First-principles data

amorphous Ga-Zn oxide (Ga:Zn = 5:1), O atom (bonded to 3 Ga; 3.06 Å from the defect) at an O vacancy (charge 0; the missing O was bonded to 3 Ga; nearest metals Ga at 1.5 Å, Ga at 1.7 Å, Ga at 2.4 Å, Ga at 3.1 Å and Ga at 3.4 Å) by r2SCAN (remark: not checked against measurements; a learned potential made the glass; with the core hole its sign may differ) → O 1s binding energy shift in the initial-state approximation, relative to the O mean in the pristine film 0.67 eV, initial-state oxygen 1s core-electron binding energy minus that of the same atom without the defect 0.35 eV
amorphous In-Zn mixed oxide with a molar In-to-Zn ratio of 2:1, O atom (bonded to 3 In and 1 Zn; 3.88 Å from the defect) at interstitial H (charge -1; as H on metal; nearest metals Zn at 1.6 Å, Zn at 1.7 Å, In at 2.9 Å, In at 3.3 Å and Zn at 3.6 Å) by LAK on r2SCAN geometries (remark: such values missed their lab check; a learned potential made the glass; usually not the lowest form at this charge; includes a lasting rearrangement of the glass) → NQCC C_Q for ¹⁷O 1.61 MHz
sublimation Mg2(thd)2(dmamp)2(s) → Mg2(thd)2(dmamp)2(g), molecular solid, P$\bar{1}$, 1 f.u. per primitive cell by rev-vdW-DF2 (remark: this method missed its lab check on differences between like compounds) → zero-point energy contribution to the sublimation enthalpy -2.6 kJ mol⁻¹
O at the Σ3 (112)[1-10] symmetric tilt grain boundary in bcc Ta, one solute atom per 0.80 nm² by RPBE (remark: the same calculation in r2SCAN missed its lab check) → solute binding energy at the most stable site relative to an interstitial site in bulk Ta, negative if bound -0.31 eV
zinc-blende SiC, nitrogen in an interstitial position, 3C structure, charge state -1, defect point group C1 by HSE06 at r2SCAN's lattice → N–C bond length at the defect 1.422 Å
the gas-phase oxygen transfer WCp2 + N2O → WOCp2 + N2 by ωB97M-V//ωB97X-D3(BJ) (remark: this method missed its lab check on activation energies; strong spin-orbit coupling is left out; a far lower saddle may exist) → ΔH‡(298 K) relative to separated reactants on the triplet surface 53.4 kJ mol⁻¹
reaction Cu(hfac)(cod)* → Cu(cod)* + hfac* on Al-terminated θ-CuAl2(001) precovered with 3.8 CH3 per nm², 1.83 nm² cell, cod: 1,5-cyclooctadiene, hfac: hexafluoroacetylacetonate by rev-vdW-DF2 (remark: the surface itself rearranges; the search may have missed a lower arrangement of the layer) → TS Cu···O distance (bond cleavage) 2.94 Å, rigid-slab imaginary frequency at the first-order saddle point, given as a positive number 20 cm-1, Bader charge on the adsorbate in the transition state (net) -2.73 e, ZPE correction to the forward barrier -0.01 eV
HOCl + SiH(OH)$_{2}$(SiH$_{3}$) → HCl + SiH(OH)$_{2}$(OSiH$_{3}$) (in water), pure water as a continuum only, non-dissociated solutes at 1 mol/L by ωB97M-V/SMD//B3LYP-D4 (remark: checked against only a few measurements) → ΔG at 25 °C -464.4 kJ mol⁻¹, electronic reaction energy ΔE -472.6 kJ mol⁻¹
reaction Hf(cyclo[CCHCHCHCH])(NH)* → Hf(cyclo[CCHCHCHCH])* + NH* on Hf/N-terminated HfN(100) by r2SCAN+rVV10//rev-vdW-DF2 (remark: the same calculation in rev-vdW-DF2 missed its lab check) → barrier height from the adsorbed reactant to the transition state 2.25 eV
gaseous Cr(CO)4(N2), name: tetracarbonyl(dinitrogen)chromium by ωB97M-V//ωB97X-D3(BJ) (remark: far from the other functionals) → first vertical ionization energy 7.68 eV
monoclinic HfO2 (space group P21/c), Sn on Hf's site next to W on Hf's site, in its lowest form at each charge by HSE06 (remark: the supercell may bias an open shell's anisotropy; not checked against measurements) → lowest principal value of the force dipole tensor at defect charge q = +1, Fermi level at the top of the valence band (positive when it dilates the crystal) -12.6 eV, intermediate principal double-force moment of the defect (elastic dipole, positive = expansive), charge +1, Fermi level at the top of the valence band -5.3 eV, maximum principal elastic dipole, charge +1, E$_{F}$ − E$_{VBM}$ = 0 (positive for expansion) 0.4 eV
CH$_{3}$CH(ads) → CH$_{3}$C(ads) + H(ads) on Ti$_{5}$Si$_{3}$(0001) with mixed Si/Ti termination by r2SCAN+rVV10//rev-vdW-DF2 (remark: not checked against measurements; run without spin, with rev-vdW-DF2's change with spin added; the program warned about an electronic state) → reaction energy with each species adsorbed separately -1.15 eV
sp²-bonded a-BN with one extra Ir atom, Fermi level at the middle of the band gap by r2SCAN (remark: not checked against measurements; the glass is a bond-switching model; no lower charge was tried) → minimum-energy charge state q -1 e
the reaction Rh(acac)3* → Rh(CH3C(O)CHC(CH2)O)(acac)2* + H* on Rh(100), acac: acetylacetonate by rev-vdW-DF2 (remark: this method missed its lab check) → barrier height from the adsorbed reactant to the transition state 0.38 eV, E$_{TS}$ − E(gas-phase reactant) -2.48 eV
zinc-blende GaAs, arsenic–boron defect pair (As$_{\mathrm{Ga}}$–B$_{\mathrm{Ga}}$), charge +1, spin 1/2, about Cs symmetry, nucleus: B with 4 As at 2.13 to 2.16 Å, part of the defect, 2.13 Å from the atom with the most spin by HSE06 (remark: in a test radical the isotropic part was over 25% off the all-electron value) → ¹¹B isotropic HFCC 6.18 MHz, b(¹¹B) (A∥ = a + 2b) 1.45 MHz
amorphous phase of In-Ga-Zn-O with 1:1:4 cation stoichiometry, Ga atom (bonded to 4 O; 2.44 Å from the defect) at interstitial H (charge +1; as a hydroxyl; nearest metals Zn at 2.3 Å, Ga at 2.4 Å, Zn at 2.5 Å, Ga at 2.6 Å and Zn at 3.1 Å) by LAK on r2SCAN geometries (remark: such values missed their lab check; a learned potential made the glass; includes a lasting rearrangement of the glass) → ⁷¹Ga quadrupolar coupling constant C_Q -13.8 MHz
Zn–Se bond oxidation in Zn(OH)(H$_{2}$O)$_{2}$-SeH (ZnSe cluster model) by aqueous Br$_{2}$, extra explicit H2O: 3, etchant: 1 mol/L, path: alternative to lowest found, mechanism: multistep oxidation by PBE0-D3(BJ)/SMD//B3LYP-D4 (remark: this method missed its lab check; rough, as a constrained structure stands in for a saddle; the vibrations don't confirm a saddle; the metal has fewer neighbors than in many solids, so may react far more easily than its film; the metal may hold too few waters; ωB97M-V's barriers on metals are below measured ones) → maximum Gibbs energy rise from the reactants or any minimum to a later transition state at 25 °C 14.7 kJ mol⁻¹
the aqueous equilibrium [Ag(C2H3O2)(H2O)2] ⇌ [Ag(C2H3O2)(OH)]⁻ + H2O + H⁺, ligand, in any protonation state: acetate by r2SCAN-D4/SMD//B3LYP-D4 with 12 explicit outer waters (remark: the same calculation in ωB97M-V/SMD missed its lab check; the method's mean absolute error on like measurements is 2.6 log units) → pK_a at 25 °C 9.2
the gas-phase dissociative ionization e⁻ + AlCl2(iPr-amd) → AlCl2 + iPr-amd⁺ (rearranged) + 2 e⁻, iPr-amd: N,N'-diisopropylacetamidinato by r2SCAN-D4//ωB97X-D3(BJ) (remark: not checked against measurements) → thermodynamic threshold (T = 0 K) 10.87 eV
glassy InGaZnO$_{4}$, reaction Zn-O + CH3OH → Zn-OCH3 + H-O of one molecule with one Zn-O bond, in the reacted configuration of a chosen 1.99 Å Zn–O bond whose attacked Zn is bonded to 5 O and whose leaving O is bonded to 3 Zn and 1 Ga at 101°, 105° and 132° to it by r2SCAN+rVV10 (remark: a learned potential made the glass; other bonds change too) → atoms-in-molecules (AIM) charge on the Zn undergoing attack 1.31 e, Bader charge on the leaving O atom -1.26 e, net Bader charge on the reacting molecule's O -1.20 e, net Bader charge on the transferring H 0.63 e
W(110) without adsorbates, one impact of a neutral 35 eV Ar atom, incident along the surface normal, impact point 0.1 Å from the centre of the widest gap among the topmost atoms, path 1.57 Å from one top W and 1.73 Å from another top W, substrate at 0 K by r2SCAN molecular dynamics (remark: not checked against measurements; a longer run might end differently; one trajectory, not a mean) → no. of slab bonds still broken at the end 0.00
the aqueous cleavage of the Si-O bond of Si(CH2NH2)(OH)2-OSiH3 (a cluster model of a low-k film or a silane's monolayer) by HF, 3 further explicit waters, etchant at 1 mol/L, associative path by ωB97M-V/C-PCM//B3LYP-D4 (remark: this method missed its lab check) → G(reactant complex) − G(separated reactants) at 25 °C -30.5 kJ mol⁻¹, Gibbs energy of activation Δ‡G for TS1 measured from the isolated reactants (formation of the Si-F bond, 25 °C) -1.9 kJ mol⁻¹, Gibbs free energy change for forming the intermediate adduct from the separated reactants at 25 °C -18.0 kJ mol⁻¹, Gibbs energy of the Si–O cleavage transition state (TS2) at 25 °C measured from the reactants at infinite separation 16.9 kJ mol⁻¹, Gibbs energy ΔG of the post-reactive complex relative to the reactants at infinite separation (25 °C) -7.4 kJ mol⁻¹
a free-standing (0001) film of 6 cation layers cut from hexagonal (P-3m1) La2O3, indexed on a 3.9 × 3.9 × 6.1 Å cell, 2×2 cell, bare, doped with 1 Si for La and 1 N for O per 53 Å² cell, dopants in the outermost cation layer by LDA on r2SCAN+rVV10 geometries (remark: the same calculation in r2SCAN+rVV10 missed its lab check; includes a lasting rearrangement of the host) → segregation energy, E(Si at this site) − E(Si at slab center) -1.832 eV per Si
uncovered (111) face of copper, Al atom (bonded to 3 Cl, and to 3 Cu of the surface) of intact adsorbed Al2Cl6, θ = 1.14 nm⁻² by RPBE ΔSCF on r2SCAN+rVV10 geometries (remark: its lab check passed, but had no case like this; partly dissociated, with a bond stretched by over 18%; its calibration, in a metal, may not carry over; at best metastable, as a reacted form is lower) → Al 2p3/2 core-level binding energy (CLBE, Fermi-level reference, aligned to one measured peak) 74.02 eV
SiF$_{2}$-NH Si-N bond of the silicon nitride model ring SiF$_{2}$NH(SiH$_{2}$NH)$_{3}$ broken by HF with H$_{3}$O⁺ in water, microsolvated by 3 additional H2O, c(preassociated etchant) = 1 mol/L, competing associative path, not the lowest path found by LC-ωPBE-D3(BJ)/SMD//B3LYP-D4 (remark: this method missed its lab check; ωB97M-V's Si-N barriers are far below those from measured etch rates) → maximum Gibbs energy rise from the reactants or any minimum to a later transition state at 25 °C 54.6 kJ mol⁻¹
C interface diffusion at the Cu(111) ∥ TaN(0001) CSL interface (WC-type TaN, Ta termination), 4:3 coincidence cell, rotation angle 30°, TaN strained by -0.6% and -0.6% by r2SCAN (remark: this method missed its lab check; an idealized interface; some host atoms leave their sites in the lowest form) → C_i migration barrier, [$\bar{1}$01] direction 0.36 eV, C_i migration barrier, [1$\bar{2}$1] direction 0.36 eV
HCOO adsorbed on the MeCp-precovered Ru(0001) surface (1.9 MeCp/nm²), 1.59 nm² surface supercell by rev-vdW-DF2 → shortest O-Ru distance (adsorbate O, surface Ru) 2.14 Å, longest intra-adsorbate O-C bond length 1.27 Å, r(C–H) within the adsorbate 1.11 Å
sphalerite-type CdTe, fluorine substituting for tellurium, charge +1, C2v symmetry, local vibrational mode: the highest of 2, an asymmetric Cd-F-Cd stretch by PBEsol at r2SCAN's lattice → harmonic wavenumber for a supercell of 64 lattice sites with single-k-point sampling 325 cm-1
proton-transfer transition state of the gas-phase ligand exchange TaI$_{5}$ + CH$_{3}$CH(CH$_{3}$)OH → Ta(CH$_{3}$CH(CH$_{3}$)O)I4 + HI, on the S = 0 spin surface by ωB97X-D3(BJ) → length of the Ta-I bond being cleaved 3.01 Å, MBO of the breaking Ta–I bond 0.55, length of the H-O bond being cleaved 1.44 Å, MBO of the breaking H–O bond 0.18, incipient Ta–O bond distance 1.96 Å, MBO of the forming Ta–O bond 0.91
substitutional Co on Ti sites at the (131) twin boundary in C54 TiSi$_{2}$, 2.74 solute atoms per nm², with a the shortest axis and c the longest by r2SCAN → minimum Co–Si separation 2.33 Å, net atomic charge of the Co solute from Bader analysis -0.39 e, expansion normal to the boundary relative to the clean boundary -0.01 Å
interstitial fluorine at the coincidence interface of MoSi$_{2}$(110) (tetragonal) with Ru(0001), areal solute density 1/1.24 nm⁻², commensurate 7:19 surface cells, θ = 4.2°, ε(Ru) = 1.6%, 1.3% by RPBE (remark: the same calculation in r2SCAN missed its lab check; an idealized interface, with no sites tried inside the Ru; the conductor would break within itself first) → Rice-Wang change in cleavage work per impurity atom (negative when embrittling), impurity left on the MoSi$_{2}$ side of the cleaved interface -4.18 eV
dried amorphous SiO2, with strained, exposed Si and 1.4 free OH per nm², N atom (bonded to H, C and Si; accepting an H bond from O, donating an H bond to O) of intact adsorbed SiH2(NHtBu)2, coverage 0.69 per nm² by r2SCAN ΔSCF on r2SCAN+rVV10 geometries (remark: not checked against measurements; one small patch, and a learned potential made the glass; the surface is metastable, as it has a lower form) → core-level N 1s binding-energy shift (relative to N bonded to H, C and Si in gaseous SiH2(NHtBu)2) 1.18 eV, initial-state part of the N 1s shift (relative to N bonded to H, C and Si in gaseous SiH2(NHtBu)2) 2.00 eV, final-state (screening) part of the N 1s shift (relative to N bonded to H, C and Si in gaseous SiH2(NHtBu)2) -0.82 eV